## Fe3Co4Ge2 in P-3m1, trigonal
r²SCAN results
electronic density of states near the Fermi level (within about 0.2 eV): 0.418 states/eV per atom
spin polarisation in the vicinity of the Fermi level: -25.21 %
maximum local spin moment: 3.092 μ_B